Calculated properties

1. the reaction MoO2Br2* → MoO2Br* + Br* on Mo(321) precovered with 5.4 Al per nm², 1.11 nm² cell: rev-vdW-DF2 Mo-Br separation at the saddle point for the dissociating bond 3.32 Å, magnitude of the TS imaginary frequency with the slab atoms held fixed 73 1/cm, net charge on the adsorbate at the saddle point (Bader partitioning) -3.33 e, zero-point energy correction to the forward activation energy -0.02 eV